{"compound": "Ir(111) on an YF3(001) substrate", "method": "r2SCAN+rVV10", "remark": "this method failed a lab check: a work of adhesion's change between two substrates", "separation work [J/m²]": 0.690, "Wad (capped at 2γ_metal) [J/m²]": 0.691, "contact angle [deg]": 140}
{"compound": "P-6m2 NbN(10-12) on R-3m CuGaO2(01-12)", "method": "r2SCAN+rVV10", "remark": "this method failed a lab check: work of separation", "ideal work of separation (W_sep) [J/m²]": 3.27}
{"compound": "tetragonal MnPt(101)/hexagonal Mg(0001) interface", "method": "r2SCAN+rVV10", "ideal work of separation (W_sep) [J/m²]": 2.41, "shortest interatomic distance across the interface [Å]": 2.57, "interfacial contact potential [eV]": 1.18}
{"compound": "orthorhombic YScO3(001)/tetragonal SnO2(100) interface", "method": "r2SCAN+rVV10", "ideal work of separation (W_sep) [J/m²]": 2.91, "shortest interatomic distance across the interface [Å]": 1.99, "interfacial dipole shift [eV]": -2.70}
{"compound": "cubic SrF2(111)/hexagonal CaIn2P2(0001) interface", "method": "r2SCAN+rVV10", "ideal work of separation (W_sep) [J/m²]": 0.394, "shortest interatomic distance across the interface [Å]": 3.32, "interfacial dipole shift [eV]": -0.310}
{"compound": "orthorhombic Bi2MoO6(100)/trigonal Si3N4(10-10) interface", "method": "r2SCAN+rVV10", "ideal work of separation (W_sep) [J/m²]": 2.72, "shortest interatomic distance across the interface [Å]": 1.62, "interfacial dipole shift [eV]": -1.50}
{"compound": "cubic CdS(110)/orthorhombic LaYO3(100) interface", "method": "r2SCAN+rVV10", "ideal work of separation (W_sep) [J/m²]": 1.15, "shortest interatomic distance across the interface [Å]": 2.17, "interfacial dipole shift [eV]": 0.906}
{"compound": "F-43m ZnTe(110) on Fm-3m ZrO2(110), fit 2", "method": "r2SCAN+rVV10", "ideal work of separation (W_sep) [J/m²]": 0.574, "shortest interatomic distance across the interface [Å]": 1.87, "interfacial dipole shift [eV]": 1.26}
{"compound": "cubic TiN(100)/tetragonal Ba4As2O(001) interface", "method": "r2SCAN+rVV10", "remark": "this method failed a lab check: work of separation", "ideal work of separation (W_sep) [J/m²]": 0.649}
{"compound": "cubic Ta(100)/cubic BaZrO3(100) interface", "method": "r2SCAN+rVV10", "remark": "this method failed a lab check: work of separation", "ideal work of separation (W_sep) [J/m²]": 2.12}
{"compound": "tetragonal NiF2(110)/cubic InSb(110) interface", "method": "r2SCAN+rVV10", "ideal work of separation (W_sep) [J/m²]": 0.873, "shortest interatomic distance across the interface [Å]": 2.28, "interfacial dipole shift [eV]": 1.24}
{"compound": "Pca21 CoAsS(100) on Cmc21 Ca3Ti2O7(100), fit 2", "method": "r2SCAN+rVV10", "ideal work of separation (W_sep) [J/m²]": 0.701, "shortest interatomic distance across the interface [Å]": 1.89, "interfacial dipole shift [eV]": 3.46}